When the (112̄0) surface of rhombohedral Hf₂Ti₂CN₃ [R3̄m] (6.3-Å-thick slab) is calculated with DFT-r2SCAN, the density of states N(E) averaged over approximately EF ± 0.2 eV is 0.450 states/eV per atom.
We ran PBEsol0 on monoclinic Sn₃PtSe₈ [P2/m] and found that its calculated widest band gap in the vicinity of the Fermi level is 1.498 eV and its calculated energy gap between occupied and unoccupied states is 1.498 eV.
When rhombohedral ScInN₂ [R3̄m] is calculated with PET-OMat-S (machine-learned potential), the lowest ω_opt(Γ) (< 0 if imaginary) is 131.5 cm^-1.
When the (010) surface of orthorhombic ZrTiSi₄ [Amm2] (5.4-Å-thick slab) is calculated with MACE-MPA-0 (machine-learned potential), the specific surface energy is 1.98 J m⁻².